{"compound": "MgBaNF", "space_group": "P4/nmm", "method": "rev-vdW-DF2", "formation enthalpy [eV per atom]": -1.86}
{"compound": "ordered HgSe0.4Te0.6", "space_group": "R3m", "method": "r2SCAN+rVV10", "remark": "doubtful: it includes the strain energy of another functional's geometry", "formation enthalpy [eV per atom]": -0.16}
{"compound": "Pt2WNb", "space_group": "Pmmm", "method": "OFR2", "formation enthalpy [eV per atom]": -0.43}
{"compound": "ordered Sn0.5Ge0.5Te1.75Se0.25", "space_group": "P1", "method": "DFT-HSE06", "remark": "doubtful: it includes the strain energy of another functional's geometry", "formation enthalpy [eV per atom]": -0.09}